the decomposition of surface-bound CNH2 to surface-bound CNH and hydrogen adatom on Ru(10-11) was studied in rev-vdW-DF2 (remark: this method missed its lab check), where its activation energy from the adsorbed reactant equals 1.21 eV.
Within rev-vdW-DF2, the surface reaction AlH(N(CH3)2)(ads) → Al(N(CH3)2)(ads) + H(ads) on Mo(110) (remark: this method missed its lab check; a bond is so stretched that an adsorbate may be little more than its pieces) is found to have an activation energy from the adsorbed reactant of 0.01 eV.